First-principles data

[PBEsol] Hg3Mg3SSe5 (space group P3m1, No. 156): elastic constant C44 = 12.47 GPa, Poisson's ratio (Hill average) = 0.372, longitudinal speed of sound in a polycrystal = 3.496 km/s, transverse speed of sound in a polycrystal = 1.578 km/s, elastic Debye temperature = 176.6 K
[MACE-MPA-0 (machine-learned potential)] Li2C2N2TeSe (space group P3m1): elastic constant C44 = 4.75 GPa, Poisson's ratio (Hill average) = 0.353, longitudinal speed of sound in a polycrystal = 3.510 km/s, transverse speed of sound in a polycrystal = 1.675 km/s, elastic Debye temperature = 190.0 K
[SevenNet-l3i5+D3(BJ) (machine-learned potential)] BeRuSi (space group I4mm, No. 107): elastic constant C44 = 68.42 GPa, Poisson's ratio (Hill average) = 0.354, longitudinal speed of sound in a polycrystal = 7.125 km/s, transverse speed of sound in a polycrystal = 3.390 km/s, elastic Debye temperature = 511.8 K
[MACE-MPA-0 (machine-learned potential)] Y5C (space group R-3m, No. 166): elastic constant C44 = 18.87 GPa, Poisson's ratio (Hill average) = 0.281, longitudinal speed of sound in a polycrystal = 4.278 km/s, transverse speed of sound in a polycrystal = 2.362 km/s, elastic Debye temperature = 258.8 K
[PET-MAD-S 1.6 (machine-learned potential)] ordered Mg0.25Zn0.75S0.5Te0.5 (space group R3m, No. 160): elastic constant C44 = 16.02 GPa, Poisson's ratio (Hill average) = 0.315, longitudinal speed of sound in a polycrystal = 4.283 km/s, transverse speed of sound in a polycrystal = 2.227 km/s, elastic Debye temperature = 254.2 K
[SevenNet-0 (machine-learned potential)] In2Pb7 (space group P-31m, No. 162): elastic constant C44 = 3.04 GPa, Poisson's ratio (Hill average) = 0.451, longitudinal speed of sound in a polycrystal = 2.003 km/s, transverse speed of sound in a polycrystal = 0.600 km/s, elastic Debye temperature = 64.70 K
[PET-OMat-S (machine-learned potential)] ZrNi7 (space group P-6m2, No. 187), in the unit cell of NbNi7: elastic constant C44 = 58.83 GPa, Poisson's ratio (Hill average) = 0.352, longitudinal speed of sound in a polycrystal = 5.740 km/s, transverse speed of sound in a polycrystal = 2.745 km/s, elastic Debye temperature = 406.0 K
[PET-OMat-S (machine-learned potential)] ZnPd3 (space group P6_3/mmc, No. 194): elastic constant C44 = 28.98 GPa, Poisson's ratio (Hill average) = 0.399, longitudinal speed of sound in a polycrystal = 4.349 km/s, transverse speed of sound in a polycrystal = 1.783 km/s, elastic Debye temperature = 243.6 K
[MACE-MPA-0 (machine-learned potential)] MgInGaSiO6 (space group R3, No. 146): elastic constant C44 = 76.82 GPa, Poisson's ratio (Hill average) = 0.278, longitudinal speed of sound in a polycrystal = 7.280 km/s, transverse speed of sound in a polycrystal = 4.038 km/s, elastic Debye temperature = 617.5 K
[r2SCAN] CoPtNi2Ag4 (space group I4mm): elastic constant C44 = 58.59 GPa, largest spin moment on one atom = 2.238 μB
[MACE-MPA-0 (machine-learned potential)] ZnSnSe3 (space group R-3, No. 148): elastic constant C44 = 2.92 GPa, Poisson's ratio (Hill average) = 0.329
[MACE-MPA-0+D3(BJ) (machine-learned potential)] MgZrSe2 (space group P6_3/mmc, No. 194): elastic constant C44 = 68.75 GPa, Poisson's ratio (Hill average) = 0.279, longitudinal speed of sound in a polycrystal = 5.488 km/s, transverse speed of sound in a polycrystal = 3.040 km/s, elastic Debye temperature = 372.7 K
[EAM (force field)] Ni4Ag5 (space group I4/mmm, No. 139): elastic constant C44 = 57.00 GPa, Poisson's ratio (Hill average) = 0.356, longitudinal speed of sound in a polycrystal = 4.161 km/s, transverse speed of sound in a polycrystal = 1.968 km/s, elastic Debye temperature = 268.1 K
[PET-OMat-S (machine-learned potential)] NbWOs6 (space group P-3m1, No. 164): elastic constant C44 = 144.9 GPa, Poisson's ratio (Hill average) = 0.287, longitudinal speed of sound in a polycrystal = 5.186 km/s, transverse speed of sound in a polycrystal = 2.833 km/s, elastic Debye temperature = 381.1 K
[MACE-MPA-0 (machine-learned potential)] Fe5Co2Sn (space group I4/mmm, No. 139) (remark: doubtful: it relaxed to a cell whose proportions differ from the given one's by over 8%): elastic constant C44 = 106.7 GPa, Poisson's ratio (Hill average) = 0.315, longitudinal speed of sound in a polycrystal = 5.238 km/s, transverse speed of sound in a polycrystal = 2.723 km/s, elastic Debye temperature = 388.4 K
[r2SCAN] IrAu3 (space group Pm-3m, No. 221): elastic constant C44 = 34.64 GPa, Poisson's ratio (Hill average) = 0.459
[r2SCAN] Lu2RuIr (space group Fm-3m, No. 225), in the unit cell of Sc2RuIr: elastic constant C44 = 100.8 GPa, Poisson's ratio (Hill average) = 0.317, longitudinal speed of sound in a polycrystal = 4.761 km/s, transverse speed of sound in a polycrystal = 2.466 km/s, elastic Debye temperature = 323.6 K
[EAM (force field)] Fe3Pt2Co3 (space group P-4m2): elastic constant C44 = 91.68 GPa, Poisson's ratio (Hill average) = 0.396, longitudinal speed of sound in a polycrystal = 4.230 km/s, transverse speed of sound in a polycrystal = 1.755 km/s, elastic Debye temperature = 259.2 K
[PBEsol] Tl2S (space group P-3m1) (remark: doubtful: it relaxed to a cell whose proportions differ from the given one's by over 8%): elastic constant C44 = 15.76 GPa, Poisson's ratio (Hill average) = 0.295, longitudinal speed of sound in a polycrystal = 1.976 km/s, transverse speed of sound in a polycrystal = 1.066 km/s, elastic Debye temperature = 115.1 K
[PET-MAD-S 1.6 (machine-learned potential)] kesterite Cu2ZnSiS4, in the unit cell of Cu2ZnGeS4: elastic constant C44 = 46.64 GPa, Poisson's ratio (Hill average) = 0.289, longitudinal speed of sound in a polycrystal = 5.377 km/s, transverse speed of sound in a polycrystal = 2.931 km/s, elastic Debye temperature = 367.6 K
[SevenNet-0 (machine-learned potential)] CV2 (space group P-3m1, No. 164): elastic constant C44 = 78.34 GPa, Poisson's ratio (Hill average) = 0.340, longitudinal speed of sound in a polycrystal = 7.394 km/s, transverse speed of sound in a polycrystal = 3.641 km/s, elastic Debye temperature = 547.4 K [experiment: VC0.5 (alloy, orthorhombic, Pbcn): Debye temperature 490 K (calorimetric)]
[SevenNet-0 (machine-learned potential)] ordered Mg0.8Hg0.2O (space group I4/m, No. 87): elastic constant C44 = 83.60 GPa, Poisson's ratio (Hill average) = 0.311, longitudinal speed of sound in a polycrystal = 6.409 km/s, transverse speed of sound in a polycrystal = 3.356 km/s, elastic Debye temperature = 504.6 K
[r2SCAN] K3TeF (space group Pm-3m, No. 221): elastic constant C44 = 14.22 GPa, Poisson's ratio (Hill average) = 0.225, longitudinal speed of sound in a polycrystal = 3.845 km/s, transverse speed of sound in a polycrystal = 2.289 km/s, elastic Debye temperature = 245.5 K
[PET-OMat-S (machine-learned potential)] PtAg6 (space group I4/mmm, No. 139): elastic constant C44 = 40.23 GPa, Poisson's ratio (Hill average) = 0.374, longitudinal speed of sound in a polycrystal = 3.474 km/s, transverse speed of sound in a polycrystal = 1.557 km/s, elastic Debye temperature = 201.9 K
[MACE-MPA-0 (machine-learned potential)] Mg4AuCu2Ga (space group R-3m, No. 166): elastic constant C44 = 21.80 GPa, Poisson's ratio (Hill average) = 0.324, longitudinal speed of sound in a polycrystal = 3.957 km/s, transverse speed of sound in a polycrystal = 2.021 km/s, elastic Debye temperature = 262.3 K
[vdW-DF2] CdHg3Te4 (space group R3m): elastic constant C44 = 8.03 GPa, Poisson's ratio (Hill average) = 0.344, longitudinal speed of sound in a polycrystal = 2.501 km/s, transverse speed of sound in a polycrystal = 1.218 km/s, elastic Debye temperature = 118.5 K
[MACE-MPA-0 (machine-learned potential)] NaAgGa2Se4 (space group I-42m, No. 121): elastic constant C44 = 10.74 GPa, Poisson's ratio (Hill average) = 0.361, longitudinal speed of sound in a polycrystal = 3.484 km/s, transverse speed of sound in a polycrystal = 1.626 km/s, elastic Debye temperature = 182.6 K
[PET-OMat-S (machine-learned potential)] TiAl3-type VPt3: elastic constant C44 = 131.7 GPa, Poisson's ratio (Hill average) = 0.323, longitudinal speed of sound in a polycrystal = 4.567 km/s, transverse speed of sound in a polycrystal = 2.337 km/s, elastic Debye temperature = 316.6 K
[PET-OMat-S (machine-learned potential)] PdNiAu6 (space group I4/mmm): elastic constant C44 = 40.13 GPa, Poisson's ratio (Hill average) = 0.434, longitudinal speed of sound in a polycrystal = 3.191 km/s, transverse speed of sound in a polycrystal = 1.090 km/s, elastic Debye temperature = 144.3 K
[SevenNet-0 (machine-learned potential)] Ac2SH4 (space group R-3m, No. 166): elastic constant C44 = 16.91 GPa, Poisson's ratio (Hill average) = 0.386, longitudinal speed of sound in a polycrystal = 3.745 km/s, transverse speed of sound in a polycrystal = 1.614 km/s, elastic Debye temperature = 211.6 K
[LDA] Sn2TiS6 (space group P-31m): elastic constant C44 = 14.30 GPa, Poisson's ratio (Hill average) = 0.273
[GFN1-xTB (tight binding)] Ti5C4 (space group I4/m, No. 87): elastic constant C44 = 100.3 GPa, Poisson's ratio (Hill average) = 0.308, longitudinal speed of sound in a polycrystal = 8.827 km/s, transverse speed of sound in a polycrystal = 4.649 km/s, elastic Debye temperature = 699.3 K